Relaxed structures from a DFT study of Ru on Hf's site at the coherent twin boundary through the cations on (111) in HfN (Fm-3m)

They can include metastable forms and reference structures, such as a clean host or a free molecule. Learned potentials proposed many of the starting structures, and made any amorphous part.

A guest at one site (Hf125N126Ru), relaxed in r2SCAN:
252
Lattice="9.6 0 0 -4.8 8.3139 0 0 0 36.7369" pbc="T T T"
Hf 1.599 0.923 1.239
Hf 8.004 0.93 1.249
Hf 6.403 3.697 1.245
Hf 1.605 6.469 1.241
Hf 4.808 6.467 1.249
Hf 4.803 0.932 1.253
Hf -0.006 3.693 1.252
Hf 3.208 3.693 1.253
Hf -1.605 6.462 1.252
N 3.194 1.844 2.55
N 6.402 1.845 2.547
N 1.599 4.612 2.534
N 4.799 4.622 2.547
N -0.007 7.393 2.534
N 3.208 7.395 2.539
N 0.007 1.847 2.559
N -1.594 4.622 2.551
N -3.197 7.396 2.559
Hf 3.19 5.545 3.842
Hf 1.597 8.304 3.842
Hf -0.001 0 3.862
Hf 3.2 0.005 3.866
Hf 1.604 2.769 3.866
Hf 4.807 2.776 3.853
Hf 7.988 2.778 3.851
Hf 6.4 5.528 3.851
Hf 0.015 5.551 3.85
N 1.621 6.478 5.143
N 1.596 0.922 5.19
N 4.788 0.935 5.18
N 8.011 0.939 5.183
N -0.01 3.671 5.184
N 3.204 3.679 5.18
N 6.405 3.698 5.189
N -1.626 6.47 5.184
N 4.819 6.468 5.183
Hf 1.593 4.651 6.43
Hf 0.025 7.368 6.43
Hf 0.034 1.834 6.527
Hf 3.17 1.83 6.527
Hf 6.392 1.848 6.463
Hf -1.596 4.621 6.48
Hf 4.796 4.612 6.463
Hf -3.195 7.426 6.527
Hf 3.169 7.372 6.45
N -1.585 2.765 7.74
N 4.776 2.758 7.747
N 1.635 2.871 7.705
N -0.007 5.539 7.735
N 3.193 5.543 7.731
N -3.198 5.559 7.74
N 4.686 8.248 7.7
N -1.496 8.294 7.705
N 1.597 8.308 7.731
Ru 1.173 0.677 9.121
Hf 4.798 0.886 9.121
Hf 7.956 0.907 9.121
Hf 0.038 3.681 9.121
Hf 3.167 3.712 9.121
Hf 6.384 3.686 9.121
Hf 4.763 6.437 9.121
Hf -1.593 6.507 9.121
Hf 1.575 6.452 9.121
N -1.585 2.765 10.502
N 4.776 2.758 10.496
N 1.635 2.871 10.537
N -0.007 5.539 10.507
N 3.193 5.543 10.511
N -3.198 5.559 10.502
N 4.686 8.248 10.542
N -1.496 8.294 10.537
N 1.597 8.308 10.511
Hf 0.034 1.834 11.715
Hf 3.17 1.83 11.715
Hf -3.195 7.426 11.715
Hf 6.392 1.848 11.78
Hf -1.596 4.621 11.763
Hf 4.796 4.612 11.78
Hf 1.593 4.651 11.812
Hf 0.025 7.368 11.812
Hf 3.169 7.372 11.792
N 1.596 0.922 13.052
N 4.788 0.935 13.062
N 8.011 0.939 13.059
N -0.01 3.671 13.058
N 3.204 3.679 13.062
N 6.405 3.698 13.054
N -1.626 6.47 13.058
N 1.621 6.478 13.099
N 4.819 6.468 13.059
Hf -0.001 0 14.38
Hf 3.2 0.005 14.377
Hf 1.604 2.769 14.377
Hf 4.807 2.776 14.389
Hf 7.988 2.778 14.391
Hf 3.19 5.545 14.4
Hf 6.4 5.528 14.391
Hf 0.015 5.551 14.392
Hf 1.597 8.304 14.4
N 0.007 1.847 15.683
N 3.194 1.844 15.693
N 6.402 1.845 15.695
N -1.594 4.622 15.691
N 1.599 4.612 15.708
N 4.799 4.622 15.695
N -3.197 7.396 15.683
N -0.007 7.393 15.708
N 3.208 7.395 15.703
Hf 1.599 0.923 17.004
Hf 4.803 0.932 16.99
Hf 8.004 0.93 16.994
Hf -0.006 3.693 16.991
Hf 3.208 3.693 16.99
Hf 6.403 3.697 16.998
Hf -1.605 6.462 16.991
Hf 1.605 6.469 17.001
Hf 4.808 6.467 16.994
N 3.207 0 18.298
N 6.399 0 18.302
N -1.599 2.773 18.309
N 1.604 2.778 18.298
N 4.799 2.771 18.309
N -3.198 5.542 18.309
N 0.005 5.545 18.3
N 3.199 5.542 18.302
N 4.797 8.312 18.301
Hf 0.004 1.846 19.609
Hf 3.197 1.846 19.615
Hf 6.402 1.846 19.61
Hf -1.595 4.622 19.613
Hf 1.6 4.617 19.617
Hf 4.8 4.622 19.61
Hf -3.199 7.394 19.609
Hf -0.002 7.391 19.617
Hf 3.203 7.392 19.616
N 1.6 0.924 20.916
N 4.803 0.928 20.908
N 8.002 0.928 20.911
N -0.001 3.692 20.91
N 3.205 3.696 20.908
N 6.402 3.696 20.908
N -1.603 6.467 20.91
N 1.602 6.468 20.907
N 4.805 6.466 20.911
Hf -0.001 0 22.214
Hf -1.598 2.772 22.216
Hf 1.602 2.778 22.213
Hf 4.801 2.772 22.216
Hf -3.199 5.544 22.216
Hf 0.005 5.545 22.214
Hf 3.199 5.543 22.216
Hf -1.593 8.313 22.213
Hf 1.6 8.313 22.216
N 0.004 1.848 23.546
N 3.199 1.847 23.547
N 6.402 1.848 23.545
N -1.596 4.621 23.544
N 4.801 4.62 23.545
N -3.198 7.394 23.546
N 3.205 7.393 23.546
N 1.601 4.616 23.55
N -0.002 7.392 23.55
Hf 1.601 0.924 24.841
Hf 4.804 0.926 24.84
Hf 8 0.924 24.839
Hf 0 3.697 24.84
Hf 3.204 3.697 24.84
Hf 6.402 3.696 24.835
Hf -1.598 6.466 24.84
Hf 1.602 6.468 24.833
Hf 4.801 6.466 24.839
N 0.001 0.001 26.098
N 3.203 0.001 26.097
N 6.402 0.001 26.1
N -1.599 2.772 26.099
N 1.603 2.774 26.097
N 4.802 2.772 26.099
N -3.199 5.543 26.099
N 0.002 5.544 26.099
N 3.201 5.544 26.1
Hf 0.002 1.849 27.49
Hf 3.202 1.849 27.49
Hf 6.402 1.848 27.49
Hf -1.597 4.621 27.49
Hf 1.601 4.62 27.49
Hf 4.802 4.62 27.49
Hf -3.198 7.391 27.49
Hf 0.002 7.391 27.49
Hf 3.202 7.391 27.49
N 0.001 0.001 28.881
N 3.203 0.001 28.882
N 6.402 0.001 28.88
N -1.599 2.772 28.88
N 1.603 2.774 28.882
N 4.802 2.772 28.88
N -3.199 5.543 28.88
N 0.002 5.544 28.88
N 3.201 5.544 28.88
Hf 1.601 0.924 30.138
Hf 4.804 0.926 30.14
Hf 8 0.924 30.14
Hf 0 3.697 30.139
Hf 3.204 3.697 30.14
Hf 6.402 3.696 30.144
Hf -1.598 6.466 30.139
Hf 1.602 6.468 30.146
Hf 4.801 6.466 30.14
N 0.004 1.848 31.433
N 3.199 1.847 31.432
N 6.402 1.848 31.434
N -1.596 4.621 31.435
N 1.601 4.616 31.429
N 4.801 4.62 31.434
N -3.198 7.394 31.433
N -0.002 7.392 31.429
N 3.205 7.393 31.433
Hf -0.001 0 32.766
Hf -1.598 2.772 32.763
Hf 1.602 2.778 32.767
Hf 4.801 2.772 32.764
Hf -3.199 5.544 32.763
Hf 0.005 5.545 32.765
Hf 3.199 5.543 32.763
Hf -1.593 8.313 32.767
Hf 1.6 8.313 32.763
N 1.6 0.924 34.063
N 4.803 0.928 34.071
N 8.002 0.928 34.068
N -0.001 3.692 34.069
N 3.205 3.696 34.071
N 6.402 3.696 34.072
N -1.603 6.467 34.069
N 1.602 6.468 34.073
N 4.805 6.466 34.068
Hf 0.004 1.846 35.37
Hf 3.197 1.846 35.364
Hf 6.402 1.846 35.369
Hf -1.595 4.622 35.366
Hf 1.6 4.617 35.362
Hf 4.8 4.622 35.369
Hf -3.199 7.394 35.37
Hf -0.002 7.391 35.362
Hf 3.203 7.392 35.363
N 3.207 0 36.681
N 6.399 0 36.677
N -1.599 2.773 36.67
N 1.604 2.778 36.681
N 4.799 2.771 36.67
N -3.198 5.542 36.67
N 0.005 5.545 36.679
N 3.199 5.542 36.677
N 4.797 8.312 36.678

A guest at one site (Hf125N126Ru), relaxed in r2SCAN:
252
Lattice="9.6 0 0 -4.8 8.3139 0 0 0 36.7369" pbc="T T T"
Hf 1.601 0.924 1.244
Hf 6.393 3.691 1.246
Hf 1.597 6.464 1.239
Hf 4.796 0.929 1.251
Hf 7.997 0.928 1.251
Hf -0.004 3.69 1.252
Hf 3.203 3.689 1.251
Hf -1.606 6.466 1.252
Hf 4.802 6.462 1.251
N -1.601 4.618 2.54
N 1.597 4.614 2.54
N -0.006 7.39 2.54
N 3.202 7.391 2.54
N 0 1.842 2.553
N 3.196 1.845 2.561
N 6.401 1.842 2.552
N 4.795 4.623 2.552
N -3.205 7.393 2.553
Hf 3.188 5.545 3.849
Hf 1.596 8.302 3.849
Hf 0.001 0.001 3.861
Hf -1.604 2.78 3.856
Hf 1.595 2.769 3.863
Hf 4.812 2.778 3.851
Hf -3.194 5.535 3.856
Hf 0 5.543 3.853
Hf -1.604 8.311 3.863
N 1.58 6.455 5.147
N 1.61 0.93 5.198
N 4.785 0.942 5.188
N 8.01 0.929 5.175
N 0.003 3.673 5.187
N 3.208 3.673 5.188
N 6.396 3.693 5.183
N -1.618 6.48 5.187
N 4.81 6.472 5.175
Hf 3.161 7.368 6.434
Hf 0.014 1.817 6.519
Hf 3.19 1.842 6.53
Hf 6.417 1.851 6.47
Hf -1.596 4.621 6.456
Hf 1.599 4.641 6.451
Hf 4.811 4.632 6.47
Hf -3.219 7.417 6.519
Hf 0.019 7.379 6.451
N 6.403 0 7.73
N -1.571 2.759 7.746
N 1.577 2.832 7.725
N 4.829 2.788 7.725
N 0.002 5.544 7.739
N 3.202 5.545 7.73
N -3.196 5.574 7.746
N -1.559 8.264 7.725
N 4.707 8.26 7.689
Hf 4.838 0.928 9.121
Hf 8.017 0.878 9.121
Ru 2.178 1.257 9.121
Hf 0.011 3.727 9.121
Hf 3.223 3.726 9.121
Hf 6.432 3.713 9.121
Hf -1.567 6.46 9.121
Hf 1.615 6.475 9.121
Hf 4.768 6.504 9.121
N 6.403 0 10.512
N -1.571 2.759 10.497
N 1.577 2.832 10.517
N 4.829 2.788 10.517
N 0.002 5.544 10.504
N 3.202 5.545 10.512
N -3.196 5.574 10.497
N -1.559 8.264 10.517
N 4.707 8.26 10.554
Hf 0.014 1.817 11.724
Hf 3.19 1.842 11.712
Hf -3.219 7.417 11.724
Hf 6.417 1.851 11.772
Hf -1.596 4.621 11.786
Hf 1.599 4.641 11.791
Hf 4.811 4.632 11.772
Hf 0.019 7.379 11.791
Hf 3.161 7.368 11.808
N 1.61 0.93 13.044
N 4.785 0.942 13.054
N 8.01 0.929 13.067
N 0.003 3.673 13.055
N 3.208 3.673 13.054
N 6.396 3.693 13.059
N -1.618 6.48 13.055
N 1.58 6.455 13.095
N 4.81 6.472 13.067
Hf 0.001 0.001 14.381
Hf -1.604 2.78 14.386
Hf 1.595 2.769 14.38
Hf 4.812 2.778 14.391
Hf -3.194 5.535 14.386
Hf 0 5.543 14.389
Hf 3.188 5.545 14.393
Hf -1.604 8.311 14.38
Hf 1.596 8.302 14.393
N 0 1.842 15.689
N 3.196 1.845 15.681
N 6.401 1.842 15.69
N -1.601 4.618 15.702
N 1.597 4.614 15.702
N 4.795 4.623 15.69
N -3.205 7.393 15.689
N -0.006 7.39 15.702
N 3.202 7.391 15.702
Hf 1.601 0.924 16.999
Hf 4.796 0.929 16.992
Hf 7.997 0.928 16.992
Hf -0.004 3.69 16.99
Hf 3.203 3.689 16.992
Hf 6.393 3.691 16.997
Hf -1.606 6.466 16.99
Hf 1.597 6.464 17.003
Hf 4.802 6.462 16.992
N -1.601 2.772 18.305
N 1.596 2.774 18.302
N 4.798 2.77 18.309
N -3.2 5.541 18.305
N -0.004 5.54 18.301
N 3.197 5.542 18.3
N -1.6 8.309 18.302
N 1.598 8.312 18.3
N 4.796 8.312 18.298
Hf -0.001 1.844 19.612
Hf 3.196 1.845 19.607
Hf 6.399 1.842 19.61
Hf -1.6 4.619 19.612
Hf 1.599 4.618 19.615
Hf 4.795 4.62 19.61
Hf -3.204 7.391 19.612
Hf -0.001 7.389 19.615
Hf 3.199 7.39 19.614
N 1.6 0.924 20.913
N 4.796 0.926 20.909
N 7.998 0.924 20.91
N -0.003 3.692 20.908
N 3.2 3.69 20.909
N 6.396 3.693 20.906
N -1.604 6.466 20.908
N 1.598 6.465 20.909
N 4.799 6.464 20.91
Hf 1.596 2.774 22.214
Hf 4.799 2.771 22.217
Hf 7.998 2.771 22.215
Hf -0.002 5.541 22.214
Hf 3.196 5.541 22.214
Hf 6.399 5.541 22.215
Hf -1.6 8.309 22.214
Hf 1.597 8.312 22.214
Hf 4.796 8.312 22.212
N -0.002 1.844 23.547
N 3.196 1.845 23.544
N 6.399 1.844 23.545
N -1.602 4.618 23.546
N 1.599 4.617 23.548
N 4.797 4.62 23.545
N -3.204 7.391 23.547
N -0.003 7.39 23.548
N 3.201 7.39 23.549
Hf 1.599 0.923 24.84
Hf 4.799 0.923 24.839
Hf 7.996 0.925 24.841
Hf -0.003 3.695 24.838
Hf 3.199 3.694 24.839
Hf 6.397 3.693 24.835
Hf -1.601 6.464 24.838
Hf 1.597 6.464 24.835
Hf 4.799 6.462 24.841
N 1.597 2.771 26.098
N 4.798 2.77 26.099
N 7.998 2.771 26.099
N -0.002 5.541 26.099
N 3.198 5.541 26.098
N 6.399 5.541 26.099
N -1.602 8.312 26.098
N 1.598 8.312 26.098
N 4.797 8.312 26.097
Hf -0.003 1.847 27.49
Hf 3.198 1.846 27.49
Hf 6.398 1.846 27.49
Hf -1.602 4.617 27.49
Hf 1.598 4.619 27.49
Hf 4.798 4.618 27.49
Hf -3.202 7.388 27.49
Hf -0.001 7.388 27.49
Hf 3.197 7.388 27.49
N 1.597 2.771 28.881
N 4.798 2.77 28.88
N 7.998 2.771 28.88
N -0.002 5.541 28.88
N 3.198 5.541 28.881
N 6.399 5.541 28.88
N -1.602 8.312 28.881
N 1.598 8.312 28.881
N 4.797 8.312 28.882
Hf 1.599 0.923 30.139
Hf 4.799 0.923 30.141
Hf 7.996 0.925 30.139
Hf -0.003 3.695 30.142
Hf 3.199 3.694 30.141
Hf 6.397 3.693 30.145
Hf -1.601 6.464 30.142
Hf 1.597 6.464 30.145
Hf 4.799 6.462 30.139
N -0.002 1.844 31.433
N 3.196 1.845 31.435
N 6.399 1.844 31.434
N -1.602 4.618 31.433
N 1.599 4.617 31.432
N 4.797 4.62 31.434
N -3.204 7.391 31.433
N -0.003 7.39 31.432
N 3.201 7.39 31.43
Hf 1.596 2.774 32.765
Hf 4.799 2.771 32.763
Hf 7.998 2.771 32.764
Hf -0.002 5.541 32.765
Hf 3.196 5.541 32.765
Hf 6.399 5.541 32.764
Hf -1.6 8.309 32.765
Hf 1.597 8.312 32.765
Hf 4.796 8.312 32.767
N 1.6 0.924 34.066
N 4.796 0.926 34.07
N 7.998 0.924 34.069
N -0.003 3.692 34.072
N 3.2 3.69 34.07
N 6.396 3.693 34.073
N -1.604 6.466 34.072
N 1.598 6.465 34.07
N 4.799 6.464 34.069
Hf -0.001 1.844 35.367
Hf 3.196 1.845 35.372
Hf 6.399 1.842 35.369
Hf -1.6 4.619 35.367
Hf 1.599 4.618 35.365
Hf 4.795 4.62 35.369
Hf -3.204 7.391 35.367
Hf -0.001 7.389 35.365
Hf 3.199 7.39 35.365
N -1.601 2.772 36.674
N 1.596 2.774 36.678
N 4.798 2.77 36.67
N -3.2 5.541 36.674
N -0.004 5.54 36.678
N 3.197 5.542 36.679
N -1.6 8.309 36.678
N 1.598 8.312 36.679
N 4.796 8.312 36.681

A guest at one site (Hf125N126Ru), relaxed in r2SCAN:
252
Lattice="9.6 0 0 -4.8 8.3139 0 0 0 36.7369" pbc="T T T"
Hf 1.6 0.924 1.233
Hf 4.8 0.93 1.243
Hf 8.001 0.93 1.243
Hf -0.005 3.691 1.243
Hf 3.205 3.691 1.243
Hf 6.4 3.695 1.236
Hf -1.606 6.464 1.243
Hf 1.6 6.466 1.233
Hf 4.806 6.464 1.243
N 0.007 1.844 2.549
N 3.193 1.844 2.549
N 6.4 1.847 2.538
N -1.599 4.619 2.538
N 1.6 4.61 2.529
N 4.8 4.619 2.538
N -3.2 7.398 2.549
N -0.007 7.394 2.529
N 3.207 7.394 2.529
Hf 4.81 2.777 3.842
Hf 7.99 2.777 3.842
Hf 0.007 5.546 3.829
Hf 3.193 5.546 3.829
Hf 6.4 5.531 3.842
Hf 1.6 8.306 3.829
Hf 0 0 3.853
Hf 3.2 0 3.853
Hf 1.6 2.771 3.853
N 1.6 6.466 5.11
N 1.6 0.924 5.168
N 4.792 0.937 5.17
N 8.008 0.937 5.17
N -0.008 3.681 5.17
N 3.208 3.681 5.17
N 6.4 3.695 5.186
N -1.616 6.466 5.17
N 4.816 6.466 5.17
Hf 1.6 4.66 6.424
Hf 0.036 7.37 6.424
Hf 3.164 7.37 6.424
Hf 0.038 1.825 6.521
Hf 3.162 1.825 6.521
Hf 6.4 1.842 6.468
Hf -1.595 4.621 6.468
Hf 4.795 4.621 6.468
Hf -3.2 7.434 6.521
N 6.4 0 7.721
N -1.583 2.762 7.736
N 4.783 2.762 7.736
N 1.6 2.874 7.652
N 0 5.543 7.721
N 3.2 5.543 7.721
N -3.2 5.562 7.736
N -1.511 8.262 7.652
N 4.711 8.262 7.652
Hf 4.779 0.897 9.105
Hf 8.021 0.897 9.105
Hf 0.034 3.69 9.105
Hf 3.166 3.69 9.105
Hf 6.4 3.695 9.121
Hf -1.587 6.498 9.105
Hf 1.6 6.466 9.112
Hf 4.787 6.498 9.105
Ru 1.6 0.924 9.804
N -1.587 2.764 10.513
N 4.787 2.764 10.513
N 1.6 2.938 10.521
N 0.006 5.546 10.506
N 3.194 5.546 10.506
N -3.2 5.558 10.513
N -1.456 8.231 10.521
N 4.656 8.231 10.521
N 1.6 8.307 10.506
Hf 0.022 1.835 11.726
Hf 3.178 1.835 11.726
Hf -3.2 7.416 11.726
Hf 6.4 1.832 11.771
Hf -1.587 4.626 11.771
Hf 1.6 4.645 11.817
Hf 4.787 4.626 11.771
Hf 0.023 7.377 11.817
Hf 3.177 7.377 11.817
N 6.4 3.695 13.05
N 1.6 0.924 13.119
N 4.784 0.951 13.065
N 8.016 0.951 13.065
N -0.015 3.668 13.065
N 3.215 3.668 13.065
N -1.631 6.467 13.065
N 1.6 6.466 13.078
N 4.831 6.467 13.065
Hf 1.6 2.796 14.399
Hf 4.813 2.779 14.407
Hf 7.987 2.779 14.407
Hf 6.4 5.528 14.407
Hf 0.019 5.554 14.403
Hf 3.181 5.554 14.403
Hf -1.578 8.301 14.399
Hf 1.6 8.291 14.403
Hf 4.778 8.301 14.399
N 0.012 1.841 15.69
N 3.188 1.841 15.69
N 6.4 1.836 15.697
N -1.59 4.625 15.697
N 1.6 4.61 15.729
N 4.79 4.625 15.697
N -3.2 7.404 15.69
N -0.007 7.394 15.729
N 3.207 7.394 15.729
Hf 1.6 0.924 17.017
Hf 4.801 0.938 17.002
Hf 7.999 0.938 17.002
Hf -0.013 3.688 17.002
Hf 3.213 3.688 17.002
Hf 6.4 3.695 16.997
Hf -1.612 6.458 17.002
Hf 1.6 6.466 16.987
Hf 4.812 6.458 17.002
N 1.6 2.785 18.303
N 4.803 2.773 18.322
N 7.997 2.773 18.322
N 0.008 5.547 18.307
N 3.192 5.547 18.307
N 6.4 5.539 18.322
N -1.589 8.307 18.303
N 1.6 8.305 18.307
N 4.789 8.307 18.303
Hf 0.011 1.841 19.613
Hf 3.189 1.841 19.613
Hf 6.4 1.844 19.617
Hf -1.597 4.62 19.617
Hf 1.6 4.613 19.627
Hf 4.797 4.62 19.617
Hf -3.2 7.403 19.613
Hf -0.005 7.393 19.627
Hf 3.205 7.393 19.627
N 1.6 0.924 20.936
N 4.801 0.932 20.914
N 7.999 0.932 20.914
N -0.007 3.692 20.914
N 3.207 3.692 20.914
N 6.4 3.695 20.91
N -1.606 6.462 20.914
N 1.6 6.466 20.905
N 4.806 6.462 20.914
Hf 1.6 2.784 22.214
Hf 4.802 2.772 22.222
Hf 7.998 2.772 22.222
Hf 0.007 5.547 22.221
Hf 3.193 5.547 22.221
Hf 6.4 5.541 22.222
Hf -1.589 8.308 22.214
Hf 1.6 8.305 22.221
Hf 4.789 8.308 22.214
N 0.008 1.843 23.547
N 3.192 1.843 23.547
N 6.4 1.845 23.547
N -1.597 4.62 23.547
N 4.797 4.62 23.547
N -3.2 7.399 23.547
N 1.6 4.609 23.554
N -0.009 7.395 23.554
N 3.209 7.395 23.554
Hf 4.804 0.925 24.842
Hf 7.996 0.925 24.842
Hf -0.003 3.698 24.842
Hf 3.203 3.698 24.842
Hf 6.4 3.695 24.838
Hf -1.599 6.462 24.842
Hf 1.6 6.466 24.826
Hf 4.799 6.462 24.842
Hf 1.6 0.924 24.851
N -1.6 2.772 26.1
N 1.6 2.775 26.098
N 4.8 2.772 26.1
N -3.2 5.542 26.1
N 0.003 5.544 26.102
N 3.197 5.544 26.102
N -1.597 8.312 26.098
N 1.6 8.311 26.102
N 4.797 8.312 26.098
Hf 0 1.848 27.489
Hf 3.2 1.848 27.489
Hf 6.4 1.847 27.49
Hf -1.599 4.619 27.49
Hf 1.6 4.62 27.49
Hf 4.799 4.619 27.49
Hf -3.2 7.39 27.489
Hf 0.001 7.39 27.49
Hf 3.199 7.39 27.49
N 0 0 28.88
N 3.2 0 28.88
N 6.4 0 28.879
N -1.601 2.772 28.879
N 1.6 2.771 28.88
N 4.801 2.772 28.879
N -3.2 5.541 28.879
N 0 5.543 28.879
N 3.2 5.543 28.879
Hf 1.6 0.924 30.14
Hf 4.801 0.924 30.138
Hf 7.999 0.924 30.138
Hf -0.001 3.696 30.138
Hf 3.201 3.696 30.138
Hf 6.4 3.695 30.143
Hf -1.6 6.465 30.138
Hf 1.6 6.466 30.14
Hf 4.8 6.465 30.138
N 0.001 1.847 31.429
N 3.199 1.847 31.429
N 6.4 1.847 31.432
N -1.6 4.619 31.432
N 1.6 4.616 31.427
N 4.8 4.619 31.432
N -3.2 7.392 31.429
N -0.002 7.391 31.427
N 3.202 7.391 31.427
Hf -1.598 2.77 32.76
Hf 1.6 2.774 32.762
Hf 4.798 2.77 32.76
Hf -3.2 5.544 32.76
Hf 0.003 5.544 32.76
Hf 3.197 5.544 32.76
Hf -1.597 8.312 32.762
Hf 1.6 8.311 32.76
Hf 4.797 8.312 32.762
N 1.6 0.924 34.061
N 4.8 0.927 34.064
N 8 0.927 34.064
N -0.002 3.694 34.064
N 3.202 3.694 34.064
N 6.4 3.695 34.065
N -1.602 6.465 34.064
N 1.6 6.466 34.069
N 4.802 6.465 34.064
Hf 0.002 1.846 35.363
Hf 3.198 1.846 35.363
Hf 6.4 1.845 35.362
Hf -1.598 4.62 35.362
Hf 1.6 4.615 35.355
Hf 4.798 4.62 35.362
Hf -3.2 7.392 35.363
Hf -0.003 7.392 35.355
Hf 3.203 7.392 35.355
N -1.601 2.772 36.664
N 1.6 2.777 36.672
N 4.801 2.772 36.664
N -3.2 5.541 36.664
N 0.001 5.543 36.668
N 3.199 5.543 36.668
N -1.595 8.311 36.672
N 1.6 8.312 36.668
N 4.795 8.311 36.672
